Crystal, Case, Functional, Remark, IR band intensity per simulation cell (sum over both field directions parallel to the surface) [km/mol]
clean Si(001)-2×1, "band of the symmetric Si-H stretch of SiH2 bonded to two Ge (one mode per cell) at the reacting site after the step SiH2(g) → SiH2* (at the two atoms of one dimer (bare Ge and bare Ge)), 2.4 nm² cell", PBEsol, "not checked against measurements; the product may have lower forms; rough, from few k-points", 0.3